First-principles data

DFT (r2SCAN) gives SnTi₂O₆ in P3̄1m, trigonal a shear modulus G of 119 GPa and an E of 303 GPa.
DFT (r2SCAN) predicts that Mg3UN4 in Cmmm has a shear modulus G of 85 GPa and an E of 215 GPa.
r2SCAN+rVV10 predicts that PtTeCl₂ in P1̄, triclinic has a shear modulus G of 15 GPa and an E of 38 GPa.
DFT (r2SCAN) predicts that Ti₃Sc₅N₈ in R3̄m, rhombohedral has a shear modulus G of 189 GPa and an E of 450 GPa.